| formula | case | method | remark | result |
|---|---|---|---|---|
| Mo (110), bare | reaction MoO2Cl2 → MoO2Cl* + Cl* at a full inhibitor layer of 1-hexyne (bound by BuCCH → C6H9* + ½ H2; 5.9 per nm²), A = 1.54 nm², P = 10 Pa | transition-state theory on rev-vdW-DF2//r2SCAN+rVV10 | not checked against measurements; from a constrained structure, not a true saddle; the inhibitors move aside, over an unknown barrier; the product can fall back, so it assumes a further step that takes 1 s; the top may be a constrained point on the way into the layer; with estimated vibrations | log10 of the site-normalized net reaction rate in s⁻¹ at 250 °C, with competing channels neglected -21.5; log10 of the site-normalized net reaction rate in s⁻¹ at 400 °C, with competing channels neglected -16.9; log10 of the site-normalized net reaction rate in s⁻¹ at 550 °C, with competing channels neglected -15.4 |
| diamond cubic elemental silicon | Ag_Si-H_i associate, charge -1, spin 1/2, about Cs symmetry, nucleus: Si with 4 Si at 2.35 to 2.36 Å, 3.8 Å from the atom with the most spin, mean of 2 alike, the higher in axial coupling's size of 2 such | HSE | not fully relaxed; the isotropic part lacks core polarization | ²⁹Si principal hyperfine coupling constant (smallest in magnitude) -9.32 MHz; median-magnitude eigenvalue of A(²⁹Si) -9.61 MHz; largest-magnitude principal component of A(²⁹Si) -15.7 MHz |
| bare Ru(0001) | reaction MoO2Cl2 → MoOCl2* + O* at a full inhibitor layer of bis(dimethylamino)dimethylsilane (bound by SiMe2(NMe2)2 → SiC6H17N2* + ½ H2; 1.9 per nm²), 1.57 nm² cell | rev-vdW-DF2//r2SCAN+rVV10 | not checked against measurements; the inhibitors move aside, over an unknown barrier; the top may be a constrained point on the way into the layer | apparent barrier (transition state vs. separated reactants) -0.65 eV; ΔETS, inhibited minus uninhibited surface, each at its best site 1.87 eV |
| H replacing O in the TiN(001) / a-Al2O3 / TiN(001) stack | interface #1, 1.9 Å from the electrode's outermost atomic layer, first shell of 3 Al and 1 Ti, 8.6×10¹³/cm² | r²SCAN | one site in one model; includes another atom's leaving its site; includes a wider rearrangement of the stack; another form of the defect shifts it differently; only its sign was checked against measurements | ΔΦe, positive for increasing effective work function 0.17 eV |